Simulation summary

Hf–N bond cleavage in HfF3-NH2 (a cluster model of an oxidized hafnium nitride surface) by HCl in aqueous solution, 1 M pre-complexed etchant, +3 explicit H2O, new metal-ligand bond forms first
functional: B3LYP-D4/C-PCM
remark: this method missed its lab check; the metal has fewer neighbors than in many solids, so may react far more easily than its film; the metal may hold too few waters; ωB97M-V's barriers on metals are below measured ones
Gibbs free energy rise ΔG (25 °C, between the two barrier-defining points of ωB97M-V): 51.4 kJ mol⁻¹

hydroxyl-covered monoclinic HfO2(001) with a bridging OH density of 7.6 × 10¹⁴ cm⁻², surface Hf atom (bonded to 7 O, and to N of the adsorbate; 1.3 Å below the adsorbate-free surface's top heavy atom) beside intact adsorbed N2H4, θ = 0.95 nm⁻²
functional: r2SCAN+rVV10
smallest bonded Hf–O distance: 2.04 Å
maximum Hf–O bond length: 2.36 Å
bond length between surface Hf and adsorbate N: 2.45 Å

SiH3N(CH3)2* dissociation to SiH2N(CH3)2* and H* on the Co/Si-terminated CoSi(100) surface at a preadsorbed Co coverage of 20.5 nm⁻², surface cell area 1.17 nm²
functional: optB88-vdW//rev-vdW-DF2
remark: the same calculation in rev-vdW-DF2 missed its lab check on clean surfaces' barriers; a reactant or product has no intact minimum
transition-state energy relative to the gas-phase reactant: -1.98 eV
TS energy shift, covered minus clean surface, gas-referenced: -0.11 eV

reactant complex of the gas-phase ligand exchange NbH3Cp2 + AlCl3 → NbH2Cp2Cl + AlHCl2, multiplicity = 1
functional: ωB97X-D3(BJ)
Nb–H separation for the bond that undergoes scission in the reaction: 1.80 Å
MBO of the Nb–H bond that breaks in the reaction: 0.58
Al–Cl separation for the bond that undergoes scission in the reaction: 2.13 Å
MBO of the Al–Cl bond that breaks in the reaction: 1.06
niobium–chlorine distance for the bond that the reaction forms: 3.87 Å
MBO(Nb–Cl) for the bond formed during the reaction: 0.03